First-principles data

| formula | case | method | remark | ⁷¹Ga quadrupole coupling constant (C_Q) [MHz] |
|---|---|---|---|---|
| amorphous InGaZnO4 of low density (5.24 g/cm³) | Ga atom (bonded to 4 O at 1.77 to 1.94 Å), defect-free, quenched sample 7 | r²SCAN with semicore states | such values missed their lab check; a learned potential made the glass | -29.7 |